Q: What does PBEsol on r2SCAN+rVV10 geometries give for a short-circuited Mo(110)/wurtzite Al0.67Sc0.33N(0001)/Mo(110) capacitor (8 cation planes thick, ordered alloy with zigzag chains of the rarer cation, bcc Mo strained to fit the film, abrupt single-domain model, with Sc in place of all the outermost cations at its top interface, polarized away from the top interface) (remark: not checked against measurements; carriers spilled into the film in r2SCAN+rVV10, so barriers and fields reflect a pinned band edge, not the interface)?
A: The top-contact Schottky barrier for electrons minus that of the stoichiometric contact is -1.28 eV.

Task: estimate the LDA on r2SCAN+rVV10 geometries result for an MFM capacitor at V = 0 (film: Pca21 Hf0.5Zr0.5O2 (001), both electrodes: TiN (111) with N termination) (8-cation-layer single-domain film, chemically ordered alloy, rock-salt TiN electrodes strained to match it, abrupt interfaces, polarization relative to cubic fluorite, H-enriched top interface (1/2 atom added per outermost cation), polarized toward the bottom electrode) (remark: not checked against measurements; an electrode reconstructed; an electrode reconstructed in the reference capacitor).
Answer: top-contact Schottky barrier for electrons minus that of the stoichiometric contact -0.65 eV